DFT results

formula	system	functional	remark	specific resistance added to the clean boundary's [fΩ m²]	specific resistance [fΩ m²]	mean electron reflection probability [%]	Landauer conductance per area [×10¹⁵ S/m²]
W at the Σ19 (331)[1-10] symmetric tilt grain boundary in fcc Cu	substituting for Cu, 3.59 solute atoms per nm²	r2SCAN + Landauer transport	this method missed its lab check on pure metals' clean boundaries; may not be converged	0.465	0.720	45.5	0.6317
Mo substituting for Cu at the Σ5 (310)[001] symmetric tilt grain boundary in θ-CuAl2	1.1 solute atoms per nm²	r2SCAN + Landauer transport	this method missed its lab check on pure metals' clean boundaries; may include another fault beside the boundary; a lower, rearranged form isn't counted; may not be converged	0.321	0.823	43.2	0.5255
Ru-for-Si substitution at the (113) twin boundary of C54-TiSi2	areal solute density 1.4 atoms/nm², lattice parameters ordered a < b < c	LAK + Landauer transport	the same calculation in r2SCAN missed its lab check on pure metals' clean boundaries; the solute changed the boundary's structure; may not be converged	0.25	1.91	53.5	0.2808
H at the Σ3 (111)[1-10] symmetric tilt grain boundary in bcc W	interstitial, 1.44 solute atoms/nm²	r2SCAN + Landauer transport	this method missed its lab check on pure metals' clean boundaries; may not be converged	0.030	1.50	56.0	0.3726
Sn substituting for Ni at the Σ3 (111)[1-10] symmetric tilt grain boundary in CsCl-type NiAl	1.76 solute atoms per nm²	PBEsol + Landauer transport	the same calculation in r2SCAN missed its lab check on pure metals' clean boundaries; may not be converged	0.124	0.803	46.6	0.5798
P solute at the Σ7(0001) twist GB in hcp Ru	occupying Ru lattice sites, 0.75 solutes per nm²	r2SCAN + Landauer transport	this method missed its lab check on pure metals' clean boundaries; may not be converged	0.004	0.632	51.6	0.8163
Sn at the Σ17 (530)[001] symmetric tilt grain boundary in bcc Mo	substituting for Mo, 3.46 solute atoms per nm²	LAK + Landauer transport	the same calculation in r2SCAN missed its lab check on pure metals' clean boundaries; may not be converged	0.122	1.06	55.1	0.5199
W at the Σ3(112)[1-10] symmetric tilt GB in fcc Ir	occupying Ir lattice sites, 2.76 solutes per nm²	LAK + Landauer transport	the same calculation in r2SCAN missed its lab check on pure metals' clean boundaries; the solute hardly binds there; the solute's site lies off the boundary plane; may not be converged	0.079	0.682	57.3	0.8411